First-principles data

| Formula | Symmetry | Case | Functional | Computed band gap [eV] |
|---|---|---|---|---|
| CdSnSTe | Cm | at p = 4.5 GPa | PBEsol | 0.00 |
| C12H10Cl2CdN2O4 | P-1 | - | HSE06+D3(BJ) | 3.87 |